First-principles data

TiNi3 (P63/mmc) by DFT (r2SCAN) → first-neighbor distance r(Ni–Ni) 2.45 Å, distance between the nearest titanium and nickel atoms 2.53 Å
Sr$_{2}$CuO$_{2}$Br$_{2}$ (#139) by r2SCAN+U+rVV10 → average Bader charge of Sr 1.57 e, average Bader charge of Cu 1.06 e, average Bader charge of O -1.32 e, average Bader charge of Br -0.78 e
Cu$_{4}$MnSi$_{2}$S$_{7}$ (#5) by DFT (r2SCAN) → effective mass m$_{n}$* for electrons 4° away from the c axis 3.4 m0, electron effective mass at 4° from the normal to the bc plane 15 m0, electron effective mass along the b axis 20 m0
MnNi$_{15}$Ge$_{4}$ (#123) by DFT (r2SCAN) → magnetic moment 0.4 μB per atom
C$_{18}$H$_{20}$MnN$_{4}$O$_{6}$S$_{2}$ (#2) by r2SCAN+rVV10 → spin splitting between the valence band edges 1.55 eV, opposite-spin CBM relative to the overall CBM 0.04 eV
Na3GaB4O9 (P21/m) by DFT (r2SCAN) → average Bader charge of Na 0.89 e, average Bader charge of Ga 1.95 e, average Bader charge of B 2.42 e, average Bader charge of O -1.59 e
Y$_{3}$Cu$_{4}$Si$_{4}$ (#71) by DFT (r2SCAN) → volume-specific absorption cross-section σ$_{abs}$/V of a small sphere in H₂O (400–700 nm) 19 μm²/μm³, volume-specific absorption cross-section σ$_{abs}$/V of a small sphere in H₂O (700–1350 nm) 7.2 μm²/μm³
BaSbP (#11) by r2SCAN+rVV10 → Fermi-level DOS projected onto Ba 5d orbitals (per eV per Ba atom) 0.20, Fermi-level DOS projected onto Sb 5s orbitals (per eV per Sb atom) 0.036, Fermi-level DOS projected onto Sb 5p orbitals (per eV per Sb atom) 0.37, Fermi-level DOS projected onto P 3p orbitals (per eV per P atom) 0.25
Cs$_{2}$KUTe$_{4}$ (#10) by r2SCAN+rVV10 → energy above hull (E$_{hull}$) 68 meV per atom, cohesive energy per atom 3.45 eV per atom, mass density 5.09 g/cm³, formation enthalpy with spin-orbit coupling -1.149 eV per atom
Ba$_{2}$SnP$_{2}$ (#14) by r2SCAN+rVV10 → bulk modulus 39 GPa
Au$_{2}$ZnAl (#8) by DFT (r2SCAN) → number of 5d electrons per gold atom in filled states 9.7, centre of gravity of the occupied Au 5d states with respect to the Fermi energy -5.55 eV, number of 3d electrons per zinc atom in filled states 10, centre of gravity of the occupied Zn 3d states with respect to the Fermi energy -7.97 eV, number of 3p electrons per aluminum atom in filled states 2.7, centre of gravity of the occupied Al 3p states with respect to the Fermi energy -4.62 eV
NdB$_{2}$C$_{2}$ (#127) by DFT (r2SCAN) → Fermi-level DOS projected onto Nd 5d orbitals (per eV per Nd atom) 0.54, Fermi-level DOS projected onto B 2p orbitals (per eV per B atom) 0.11, Fermi-level DOS projected onto C 2p orbitals (per eV per C atom) 0.065